Computed values

[ωB97M-V/SMD//B3LYP-D4] the second transition state in the aqueous cleavage of the B-O bond of BF2-OSi(OH)3 (a cluster model of borosilicate glass) by HO2⁻ (keeping its O-O bond), 3 further explicit waters, etchant at 1 mol/L, associative path; at this point: H transfer: Wiberg bond index of the B–O bond to the leaving group = 0.67, IAO atomic charge at the B centre = 1.02 e, leaving O atom charge (IAO) = -0.82 e